r²SCAN with HSE06 band edges predicts that the Al/HfSiO₄ interface (remark: a learned potential made the glass; doubtful) has a p-SBH of 4.87 eV. r²SCAN+rVV10 gives the orthorhombic YAlO₃(110)/orthorhombic Bi₂TeO₆(110) interface a W_sep of 2.30 J m⁻², a smallest cross-interface atomic separation of 1.91 Å and an interface dipole potential step ΔV of -0.354 eV. a dielectric-dependent hybrid + SOC predicts that the interface of β-(Al₀.₁₂₅Ga₀.₈₇₅)₂O₃ with β-Al₀.₇₅In₀.₂₅GaO₃, pseudomorphic on β-Al₀.₇₅In₀.₂₅GaO₃(001) has a conduction band step from β-(Al0.125Ga0.875)2O3 to β-Al0.75In0.25GaO3 of 0.255 eV, a calculated bandgap of β-(Al0.125Ga0.875)2O3 of 5.23 eV and a calculated bandgap of β-Al₀.₇₅In₀.₂₅GaO₃ of 5.50 eV. r²SCAN+rVV10 gives C2/c BiVO4(010) on I41/a AgTcO4(001) a W_sep of 0.974 J m⁻², a smallest cross-interface atomic separation of 2.48 Å and an interface dipole potential step ΔV of 0.0985 eV. HSE06 with r²SCAN's spin-orbit shift gives MoTe2 on WS2 a calculated bandgap of WS₂ of 2.04 eV and a calculated bandgap of MoTe₂ of 1.37 eV. r²SCAN+rVV10 with HSE06 band edges predicts that Chevrel-phase Mo₃Te₄(011̄2) deposited on rhombohedral RbTmS₂(0001) (remark: this method failed a lab check: a barrier's change between two metals on one substrate; 4f levels left out) has an n-SBH of 2.90 eV and a p-SBH of 0.280 eV. r²SCAN+rVV10 with HSE06 band edges predicts that the orthorhombic BaMgF₄(010)/orthorhombic SrSnO₃(001) interface has a valence band step from SrSnO₃ to BaMgF₄ of -2.53 eV and a conduction band step from SrSnO₃ to BaMgF₄ of 3.36 eV. r²SCAN+rVV10 predicts that the face-centered cubic Au(111)/cubic BeSe(110) interface has a smallest cross-interface atomic separation of 2.34 Å and an interface dipole potential step ΔV of 0.228 eV. HSE06 + SOC gives the interface of InGaAs (In content 75%) with In₀.₈₁₂₅Al₀.₁₈₇₅As₀.₁₂₅P₀.₈₇₅, pseudomorphic on AlAs₀.₂₅Sb₀.₇₅(001) a conduction band step from In₀.₇₅Ga₀.₂₅As to In₀.₈₁₂₅Al₀.₁₈₇₅As₀.₁₂₅P₀.₈₇₅ of 0.630 eV, a valence band step from In₀.₈₁₂₅Al₀.₁₈₇₅As₀.₁₂₅P₀.₈₇₅ to In₀.₇₅Ga₀.₂₅As of 0.304 eV, a calculated bandgap of In₀.₇₅Ga₀.₂₅As of 0.319 eV and a calculated bandgap of In₀.₈₁₂₅Al₀.₁₈₇₅As₀.₁₂₅P₀.₈₇₅ of 1.25 eV. r²SCAN+rVV10 gives the hexagonal GaN(101̄0)/trigonal SrSb₂O₆(112̄0) interface, coincidence cell 3 a W_sep of 2.20 J m⁻², a smallest cross-interface atomic separation of 1.85 Å and an interface dipole potential step ΔV of -0.219 eV. DFT (r2SCAN) gives BeGeN₂ (Pmc2₁, no. 26) a formation enthalpy of -0.75 eV per atom. r²SCAN+rVV10 with HSE06 band edges gives the orthorhombic Bi₂O₂S(021)/hexagonal MgTe(101̄0) interface a valence band step from MgTe to Bi₂O₂S of -0.229 eV and a conduction band step from MgTe to Bi₂O₂S of -2.01 eV. r²SCAN+rVV10 predicts that Pm-3m FeCo(110) on Pnma SrHfO3(001) (remark: this method failed a lab check: work of separation) has a W_sep of 1.60 J m⁻². HSE06 + SOC gives the interface of InGaAs (In content 68.75%) with InAlAs (In content 31.25%), pseudomorphic on In₀.₆₂₅Al₀.₃₇₅As(001) a conduction band step from In₀.₆₈₇₅Ga₀.₃₁₂₅As to In₀.₃₁₂₅Al₀.₆₈₇₅As of 0.884 eV, a valence band step from In₀.₃₁₂₅Al₀.₆₈₇₅As to In₀.₆₈₇₅Ga₀.₃₁₂₅As of 0.269 eV, a calculated bandgap of In₀.₆₈₇₅Ga₀.₃₁₂₅As of 0.464 eV and a calculated bandgap of In₀.₃₁₂₅Al₀.₆₈₇₅As of 1.62 eV. r²SCAN+rVV10 gives Fm-3m Ni(111) on P63mc GaN(0001)A a smallest cross-interface atomic separation of 1.75 Å and an interface dipole potential step ΔV of -0.809 eV. r²SCAN+rVV10 predicts that Fm-3m Au(111) on C2/c BiO2(111), fit 2 has a smallest cross-interface atomic separation of 2.13 Å and an interface dipole potential step ΔV of -0.974 eV. r²SCAN+rVV10 predicts that the cubic ZnS(110)/orthorhombic LiC(101) interface has a W_sep of 0.580 J m⁻², a smallest cross-interface atomic separation of 2.02 Å and an interface dipole potential step ΔV of 1.80 eV. r²SCAN+rVV10 predicts that the TaN(101̄1) (P6̄2m)/zinc-blende BN(110) interface (remark: this method failed a lab check: work of separation) has a W_sep of 1.71 J m⁻². r²SCAN+rVV10 with HSE06 band edges predicts that C2/m In2Si2O7(010) on Fm-3m PbTe(110) has a valence band step from PbTe to In₂Si₂O₇ of -3.29 eV and a conduction band step from PbTe to In₂Si₂O₇ of 1.10 eV. r²SCAN+rVV10 predicts that the orthorhombic perovskite KNbO₃(100)/antiferroelectric PbZrO₃(001) interface, coincidence cell 2 has a W_sep of 0.982 J m⁻², a smallest cross-interface atomic separation of 2.15 Å and an interface dipole potential step ΔV of -1.23 eV. r²SCAN+rVV10 predicts that the rhombohedral RbLuO₂(0001)/rhombohedral RbDyO₂(0001) interface, coincidence cell 2 has a W_sep of 1.59 J m⁻², a smallest cross-interface atomic separation of 2.89 Å and an interface dipole potential step ΔV of -0.0293 eV. DFT (r2SCAN) predicts that a (101)-oriented V₅B₆ surface (Cmmm, no. 65) has a vacuum work function of 4.64 eV. DFT (r2SCAN) predicts that Al₂V₃TaTiC₃ (R3m, no. 160) has a B_0 of 196 GPa. HSE06 + SOC predicts that the interface of Ge with ZnMgS (Zn content 12.5%), pseudomorphic on GaAs(110) (remark: this method failed a lab check: barrier for electrons) has a conduction band step from Ge to Zn₀.₁₂₅Mg₀.₈₇₅S of 0.437 eV.